Computed values

Ru3Al2Si [P4/mmm] / HSE / average volume per atom: 12.8 Å^3/atom